{"formula": "hexagonal ScRu2", "sg": "P63/mmc", "case": "hafnium at the scandium position, 25% Hf doping", "xc": "r2SCAN", "density of states within about 0.4 eV of the Fermi level [states/eV per atom]": 0.964}
{"formula": "cubic ordered Ta0.25Nb0.75C", "sg": "Pm-3m", "case": "neutral tantalum vacancy defect, simulation box of 32 atoms", "xc": "PBE", "density of states within about 0.4 eV of the Fermi level [states/eV per atom]": 0.338}
{"formula": "NbWS3Se", "case": "neutral W vacancy in a sheet, 36-atom cell", "xc": "GFN1-xTB (tight binding)", "density of states within about 0.4 eV of the Fermi level [states/eV per atom]": 0.544}
{"formula": "monoclinic Al13Os4", "sg": "C2/m", "xc": "r2SCAN", "density of states within about 0.4 eV of the Fermi level [states/eV per atom]": 0.230}
{"formula": "monoclinic SnSi4C3Ge2", "sg": "Cm", "case": "boron at the carbon position (site 1 of 3), 16.7% B doping", "xc": "PBEsol", "density of states within about 0.4 eV of the Fermi level [states/eV per atom]": 0.190}
{"formula": "HfZrN2", "sg": "P4/mmm", "case": "under +1% of biaxial strain in the (001) plane", "xc": "PBE", "density of states within about 0.4 eV of the Fermi level [states/eV per atom]": 0.308}
{"formula": "Ni3PdGe2Si2", "sg": "Pm", "xc": "r2SCAN", "density of states within about 0.4 eV of the Fermi level [states/eV per atom]": 0.285}
{"formula": "SnSiGe2", "sg": "P-4m2", "xc": "PBEsol", "density of states within about 0.4 eV of the Fermi level [states/eV per atom]": 0.059, "energy of mixing from SiGe and SnGe in the F-43m structure [meV/atom]": 43.02}
{"formula": "C40 NbSi2", "sg": "P6422", "xc": "SCAN", "density of states within about 0.4 eV of the Fermi level [states/eV per atom]": 0.304}
{"formula": "monoclinic NiAuSn6Bi2", "sg": "C2", "case": "indium at the tin position (site 1 of 3), 5.56% In doping", "xc": "PBE", "density of states within about 0.4 eV of the Fermi level [states/eV per atom]": 0.470}
{"formula": "delta-WN", "sg": "P-6m2", "case": "Ta substituting for W, 1 in 18", "xc": "optB88-vdW", "density of states within about 0.4 eV of the Fermi level [states/eV per atom]": 0.522}
{"formula": "trigonal NbWMo2S8", "sg": "P3m1", "case": "bismuth at the molybdenum position (site 2 of 2), sublattice concentration 1/6", "xc": "PBE+D3(BJ)", "density of states within about 0.4 eV of the Fermi level [states/eV per atom]": 0.277}
{"formula": "tetragonal Co2PdNi2", "sg": "I4mm", "case": "platinum at the nickel position (next to 4 Co, 4 Ni and 4 Pd), sublattice concentration 1/10", "xc": "LDA", "density of states within about 0.4 eV of the Fermi level [states/eV per atom]": 1.198, "spin polarisation near the Fermi level [%]": -60.96, "net spin moment of the cell [μB]": 24.45, "largest spin moment on one atom [μB]": 1.736}
{"formula": "rhombohedral LiFe6Ge4", "sg": "R-3m", "xc": "PBEsol", "remark": "not the ground state", "density of states within about 0.4 eV of the Fermi level [states/eV per atom]": 0.753, "spin polarisation near the Fermi level [%]": -51.95, "largest spin moment on one atom [μB]": 1.588}
{"formula": "orthorhombic AgCuAs2S2", "sg": "Pmn21", "xc": "LDA", "density of states within about 0.4 eV of the Fermi level [states/eV per atom]": 0.103}
{"formula": "monoclinic TaWMo2N4", "sg": "P2/m", "case": "neutral tantalum vacancy defect, simulation box of 32 atoms", "xc": "PBEsol", "density of states within about 0.4 eV of the Fermi level [states/eV per atom]": 0.423}
{"formula": "monoclinic Hf5C2N3", "sg": "C2/m", "xc": "r2SCAN", "density of states within about 0.4 eV of the Fermi level [states/eV per atom]": 0.211}
{"formula": "Ta2V", "sg": "I4/mmm", "case": "neutral Ta vacancy, 27-atom cell", "xc": "PBEsol", "density of states within about 0.4 eV of the Fermi level [states/eV per atom]": 1.377}
{"formula": "rhombohedral Ni4AuCuSn2", "sg": "R-3m", "case": "neutral antisite gold on the nickel sublattice (next to 1 Au, 3 Cu, 6 Ni and 4 Sn), simulation box of 32 atoms", "xc": "r2SCAN", "density of states within about 0.4 eV of the Fermi level [states/eV per atom]": 0.466}
{"formula": "rhombohedral CdNiO2", "sg": "R-3m", "case": "neutral antisite cadmium on the nickel sublattice, simulation box of 28 atoms", "xc": "PBE", "remark": "doubtful", "density of states within about 0.4 eV of the Fermi level [states/eV per atom]": 0.107, "spin polarisation near the Fermi level [%]": -23.71}
{"formula": "rhombohedral ordered Hf0.6Zr0.4N", "sg": "R-3m", "case": "scandium at the zirconium position, 25% Sc doping", "xc": "PBEsol", "density of states within about 0.4 eV of the Fermi level [states/eV per atom]": 0.295}
{"formula": "rhombohedral Al2CS", "sg": "R3m", "case": "phosphorus at the sulfur position, 14.3% P doping", "xc": "PBEsol", "density of states within about 0.4 eV of the Fermi level [states/eV per atom]": 0.180}
{"formula": "trigonal HfZrCN", "sg": "P3m1", "xc": "r2SCAN", "density of states within about 0.4 eV of the Fermi level [states/eV per atom]": 0.290}
{"formula": "rhombohedral Ti2AlGaO6", "sg": "R3", "xc": "PBE+U", "density of states within about 0.4 eV of the Fermi level [states/eV per atom]": 0.490, "spin polarisation near the Fermi level [%]": 99.99, "largest spin moment on one atom [μB]": 0.936}